{"formula": "amorphous Ga-Zn oxide (Ga:Zn = 1:2)", "case": "O atom (neighbours Ga at 1.91 Å (which has 3 O), Ga at 1.92 Å (4 O), Zn at 2.03 Å (5 O), Zn at 2.07 Å (4 O); 3.08 Å from the defect) at an O vacancy holding one H (charge 0; as H on metal; the missing O was bonded to 3 Ga; nearest metals Ga at 1.7 Å, Ga at 1.9 Å, Ga at 2.3 Å, Zn at 3.4 Å and Zn at 3.7 Å)", "xc": "HSE06 on r2SCAN geometries", "remark": "not checked against measurements; a learned potential made the glass; it may ionize in a larger cell; this form is never the stable one in HSE06", "A_iso(¹⁷O) [MHz]": -102, "¹⁷O HFC tensor principal value of least magnitude [MHz]": -96.0, "intermediate-magnitude ¹⁷O A-tensor principal component [MHz]": -96.0, "oxygen-17 principal hyperfine parameter A of largest magnitude [MHz]": -113}
{"formula": "Rh3Li", "sg": "Imm2, no. 44", "case": "(010)-oriented single crystal, current direction [100], completely diffuse boundary scattering at the surfaces", "xc": "r2SCAN + a Boltzmann size-effect model", "remark": "not checked against measurements; its bulk resistivity comes from a calculation that missed its lab check", "resistivity at 295 K for a film thickness of 5 nm [μΩ-cm]": 9.58, "resistivity at 295 K for a film thickness of 10 nm [μΩ-cm]": 8.52, "resistivity at 295 K for a film thickness of 20 nm [μΩ-cm]": 7.96}
{"formula": "rhombohedral AlLaO3", "sg": "R-3c, no. 167", "case": "substitutional strontium impurity at the lanthanum site (SrLa), global-minimum configuration found for each charge state", "xc": "HSEsol", "remark": "not checked against measurements", "transition level ε(+/0) measured from the VBM [eV]": 0.06}
{"formula": "bare rutile TiO2(110)", "case": "ordered monolayer of the carboxylic acid C13H10O2 (R-COOH → RCOO* + H*, R = biphenyl-4-yl, H* on a surface anion)", "xc": "r2SCAN+rVV10 on rev-vdW-DF2 geometries", "remark": "this kind of calculation missed its lab check; sensitive to the slab's thickness; at one density or more, not every molecule is bonded to the surface; at one density or more, protons moved, so the layer isn't quite the equation's product", "most favourable monolayer density in terms of energy per molecule (of 2.61, 3.49 and 5.23) [molecules/nm²]": 2.61}
{"formula": "AlCu", "sg": "C2/m, no. 12", "case": "randomly distributed F_Cu substitutional defects, 6.0 defects per 100 lattice sites, i.e. 12% of the Cu sublattice", "xc": "LDA on PBEsol geometries", "remark": "many defects may have changed form on relaxing", "Fermi-level DOS per atom [states/(eV atom)]": 0.23}
{"formula": "the product complex of the gas-phase ligand exchange TaHCl4 + AlH3 → TaH2Cl3 + AlH2Cl", "case": "singlet", "xc": "ωB97X-D3(BJ)", "S_rel (298 K, 1 bar, separated reactants as zero) [J/(mol K)]": -149.0, "length of the additional Ta-Al bond between the two reactants [Å]": 2.74, "order of the additional tantalum-aluminum bond between the two reacting species from Mayer analysis": 0.49, "length of the additional Ta-H bond between the two reactants [Å]": 1.87, "order of the additional tantalum-hydrogen bond between the two reacting species from Mayer analysis": 0.53, "overall charge on the first reactant's atoms by Hirshfeld (stockholder) partitioning [e]": -0.09}
{"formula": "cubic BAs", "case": "substitutional nickel impurity at the boron site (NiB), charge state +1, free-carrier scattering neglected", "xc": "PBEsol (partly with r2SCAN force constants) + T-matrix and Boltzmann transport", "remark": "the same calculation in r2SCAN missed its lab check on dopants that give free carriers; rough, as its electronic state depends on the k-points; the force constants are rough; sensitive to a small gap between the defect's levels", "lattice heat conductivity for 1 × 10¹⁷ defects per cubic centimetre at room temperature [W/(m K)]": 1220, "κL at room temperature with 1 × 10¹⁸ defects/cm³ [W/(m K)]": 985, "lattice thermal conductivity κl (300 K, 1e19 defects/cm³) [W/(m K)]": 395, "lattice thermal conductivity (LTC) with 1 × 10^20 defects/cm^3 at room temperature [W/(m K)]": 90.3}
{"formula": "initially clean Si(111)-(2×2) adatom–rest-atom surface after adsorption of 7.8 Cl atoms per nm²", "case": "cell area 1.53 nm²", "xc": "r2SCAN+rVV10", "remark": "a rebuilt layer, which a real surface needn't reach; this method missed its lab check on level shifts", "valence band maximum of the slab's upper half relative to vacuum [eV]": -5.94, "conduction band edge of the slab's upper half on the absolute (vacuum) scale [eV]": -4.72}
{"formula": "baddeleyite (ZrO2)", "case": "niobium-lanthanum pair (NbZr–LaZr), charge -1, spin 1/2, about C1 symmetry, nucleus: O with 3 Zr at 2.08 to 2.35 Å, 1 Nb at 2.25 Å and 1 O at 2.39 Å, 2.25 Å from the atom with the most spin", "xc": "r2SCAN on HSE06 geometries", "remark": "in a test radical the isotropic part was over 25% off the all-electron value", "isotropic hyperfine interaction with the oxygen-17 nucleus [MHz]": -2.85, "anisotropic part b of the ¹⁷O hyperfine interaction (A∥ = a_iso + 2b) [MHz]": -2.98}
{"formula": "polar orthorhombic HfO2 (space group 29) with cation-site Be at 3.12% and compensating O vacancies on 1.56% of the O sublattice", "case": "(001) film, +2% biaxial strain, Hf31BeO63 SQS cell, homogeneous polarization switching via Pbcm with O crossing the cation planes", "xc": "DFT-PBEsol", "remark": "not checked against measurements", "transition-state energy for polarization switching, relative to the initial polar state [meV per formula unit]": 171.2, "energy difference between the reversed and initial states at fixed dopant positions [meV per formula unit]": 17.2, "½ΔP on switching, c-axis component [μC/cm²]": 73.1}
{"formula": "thermal ALD of MoSi2 on Mo/Si-terminated tetragonal MoSi2(110) from MoO2Br2, then SiCl4, then H2", "case": "doses: 10 Pa for 2 s then 100 Pa for 10 s then 100 Pa for 10 s, with 5 s purges", "xc": "a mean-field microkinetic model on r2SCAN+rVV10//rev-vdW-DF2 (worse than guessing on published processes)", "remark": "this model missed its lab check; self-limited growth, off the film's composition, with solid SiO2 favoured", "net Mo loading per cycle at T = 400 °C [atoms/nm²]": 1.4, "net Si loading per cycle at T = 400 °C [atoms/nm²]": 0.81}
{"formula": "Ga on Hf's site near the interface of amorphous HfO2 on amorphous InGa3Zn2O8", "case": "2.6 Å into the amorphous HfO2 from interface 2, at a site bonded to 6 O", "xc": "DFT (r2SCAN)", "remark": "one site in one model; shallow levels aren't counted", "stable defect charge from VBM to CBM of amorphous InGa3Zn2O8 [e]": -1}
{"formula": "MoC", "sg": "P-6m2, no. 187", "case": "vacancy-mediated silver diffusion, substituting for Mo, as a complex with a vacant Mo site", "xc": "PBEsol on r2SCAN geometries", "remark": "not checked against measurements", "impurity–vacancy binding energy (positive if attractive) [eV]": 0.93}
{"formula": "aqueous cleavage of the Ga-O bond of Ga(OH)2(H2O)-OIn(OH)2(H2O) (a cluster model of an oxide of In, Ga, Zn or Sn, such as IGZO or ITO) by HF with H3O⁺", "case": "route starting with metal binding of the new group, in 1 M pre-associated etchant with 3 extra explicit solvent waters", "xc": "PBE0-D3(BJ)/SMD//B3LYP-D4", "remark": "this method missed its lab check; includes the metal's uptake of water; the metal may hold too few waters; forms with a further bridge, which can be much lower, were left out", "Gibbs free energy of the reactant complex relative to the separated reactants at 25 °C [kJ mol⁻¹]": -105.9, "free energy of the Ga–F bond-forming transition state TS1 relative to the isolated reactants at 25 °C [kJ mol⁻¹]": -73.1, "ΔG(separated reactants → intermediate) at 25 °C, with the bond still intact and a new ligand other than water on the metal [kJ mol⁻¹]": -105.4, "free energy of the second transition state (Ga–O bond breaking) relative to the isolated reactants at 25 °C [kJ mol⁻¹]": -70.9, "relative Gibbs energy of the post-reaction complex (25 °C, separated reactants as zero) [kJ mol⁻¹]": -98.9}
{"formula": "clean rutile SnO2 (110) surface", "case": "ordered monolayer of the sulfonic acid C4H10O3S (R-SO3H → RSO3* + H*, R = butyl, H* on a surface anion), surface density 2.33 molecules per nm², 1 in each cell", "xc": "optB88-vdW on rev-vdW-DF2 geometries", "remark": "this kind of calculation missed its lab check; sensitive to the slab's thickness; such changes were mostly too negative", "ΔΦ (vacuum level shift, no band bending) [eV]": -1.97}
{"formula": "fluorinated MgO(111), with 13.1 bridging F per nm², after adsorbing 6.6 HF per nm²", "case": "reaction HF(g) → HF(surface, split or whole), 0.92 nm² cell", "xc": "rev-vdW-DF2//r2SCAN+rVV10", "remark": "not checked against measurements; a rebuilt layer, which a real surface needn't reach", "coverage-averaged reaction energy, 0 → this coverage [eV]": -1.19, "interval-averaged reaction energy (coverage from 4.4/nm² to the current coverage) [eV]": -1.53}